r2SCAN gives NiTiO₃ [R32, rhombohedral] (-3% biaxial strain in the (0001) plane) (remark: not the ground state) a maximum site-projected spin moment of 1.612 Bohr magnetons, a strain energy per atom of 20.59 meV/atom and a ⟨σ_∥⟩ (tension positive) of -10.88 GPa. When unstrained NiTiO3 (R-3) is measured, the ordered moment is 2.3 μB (for Ni, neutron diffraction).

mTASK predicts that Sr₂CrNbO₆ [C2/m, monoclinic] (spins alternating (110) planes) has a maximum site-projected spin moment of 2.972 Bohr magnetons.